DFT results

Within LAK on r²SCAN geometries, an O atom (bonded to 2 In and 1 Ga at 1.83 to 2.14 Å) in amorphous indium gallium oxide with an atomic In:Ga ratio of 1:2 (defect-free, quenched sample 4) (remark: such values missed their lab check; a learned potential made the glass) is found to have a ¹⁷O C_Q of 6.15 MHz. Within HSE06, the La–Sn complex (La_Hf–Sn_Hf) in monoclinic hafnium dioxide [P21/c, No. 14] (charge 0, spin 1/2, about C1 symmetry, nucleus: Sn with 6 O at 2.00 to 2.13 Å, part of the defect, 2.79 Å from the atom with the most spin) (remark: the isotropic part lacks core polarization) is found to have a principal ¹¹⁹Sn hyperfine coupling constant of smallest magnitude of 71.3 MHz, an intermediate-magnitude principal component of the tin-119 hyperfine interaction of 73.5 MHz and a tin-119 hyperfine tensor eigenvalue with the largest absolute value of 84.5 MHz. Within r²SCAN+rVV10, a P atom (in PH2; bonded to 2 H, and to C of the surface) of reacted PH3 (split into PH2 (on C) and H (on Si)) on adsorbate-free 4H-SiC(11-20) surface (coverage 0.93 per nm²) (remark: other products may be lower) is found to have an interatomic distance between bonded P and H atoms of 1.42 Å, a P–C bond length to the surface of 1.83 Å and a height along the surface normal, measured from the adsorbate-free slab's topmost heavy atom of 1.2 Å. An O atom (bonded to 3 Ga; 3.17 Å from the defect) (the higher in coupling of 2 such) at an O vacancy (charge +2; the missing O was bonded to 3 Ga; nearest metals Ga at 1.9 Å, Ga at 2.8 Å, Ga at 2.9 Å, Ga at 3.1 Å and Ga at 3.6 Å) in amorphous gallium zinc oxide with an atomic Ga:Zn ratio of 5:1 was studied in HSE06 on r²SCAN geometries (remark: such values missed their lab check; a learned potential made the glass; includes a lasting rearrangement of the glass), where its ¹⁷O C_Q equals 6.61 MHz. Rh incorporated on the Ga sublattice (Rh_Ga) in cubic gallium antimonide was studied in HSE06 (remark: an unsure finite-size correction; a lower state may be missing), where its PL FWHM (300 K, hole capture, initial charge -1) equals 0.21 eV. Within B3LYP-D4/C-PCM, the first transition state in the aqueous cleavage of the Ti-O bond of Ti(OSiH3)2(OH)-OSiH3 (a cluster model of a silicate of Ti) by HCl (3 further explicit waters, etchant at 1 mol/L, its parts already together, a path on which the metal first binds the new group; at this point: Ti-Cl forms) is found to have a Ti-O bond distance (bond to the leaving group) of 2.208 Å, an absolute value of the imaginary frequency of 166 cm⁻¹, a Ti···Cl distance for the bond being formed of 3.008 Å and an angle between the incoming and leaving groups at the reaction center of 87 °. Fe incorporated on the N sublattice (Fe_N) in hexagonal Ti2AlN [P63/mmc, No. 194] was studied in PBEsol on r²SCAN geometries (remark: not checked against measurements), where its Fe impurity formation energy, referenced to bulk Fe and N2 equals 7.46 eV. interstitial oxygen just below the Si/Ti-terminated (0001) surface of Ti5Si3 (2.1 O atoms/nm², most stable site 2.15 to 4.3 Å deep) was studied in RPBE on rescaled rev-vdW-DF2 geometries (remark: the same calculation in rev-vdW-DF2 missed its lab check on pure metals), where its energy change on absorbing O from H2O(g) and releasing H2(g) (negative if energetically favourable) equals -2.70 eV and its relative energy (on-surface oxygen taken as zero) equals 0.00 eV. Within B3LYP-D4/C-PCM, transition state 1 in the aqueous-phase Si–O scission of the SiO2 model cluster SiF3-OSi(OH)3 by HF (6 further explicit waters, etchant at 1 mol/L, associative path; at this point: Si-F forms and H transfer) is found to have a Si-O bond distance (bond to the leaving group) of 1.578 Å, an absolute value of the imaginary frequency of 83 cm⁻¹, a Si···F distance for the bond being formed of 2.527 Å and an angle between the incoming and leaving groups at the reaction center of 80 °. The Ga–Nb complex (Ga_Zr–Nb_Zr) in monoclinic zirconium oxide (charge -1, spin 1/2, about C1 symmetry, nucleus: O with 1 Nb at 2.00 Å and 2 Zr at 2.10 to 2.14 Å, 2.0 Å from the atom with the most spin) was studied in PBEsol on HSE06 geometries (remark: the sign means little, as η is near 1), where its ¹⁷O quadrupolar coupling constant CQ equals -1.23 MHz. Ba incorporated on the Sb sublattice (Ba_Sb) in orthorhombic antimony(III) selenide [Pnma, No. 62] (on the 4c site with 6 Se neighbours at a mean 2.95 Å) was studied in HSE06 (remark: not checked against measurements), where its (−1/+1) transition level above the valence band equals 0.36 eV and its (−1/+1) transition level below the conduction band equals 1.08 eV. Within rev-vdW-DF2, Nb(CH3)3Cl2* + H* → Nb(CH3)3Cl* + HCl* on Si-terminated NbSi2(10-12) with a H precoverage of 9.8 per nm² (1.53 nm² cell) (remark: this method missed its lab check on clean surfaces' barriers; the layer rearranges into a higher form than its reference, and a lower one may exist; the barrier may be too low, as DFT didn't follow the whole path; DFT didn't follow the whole path) is found to have an Ea relative to separately adsorbed reactants of 1.68 eV.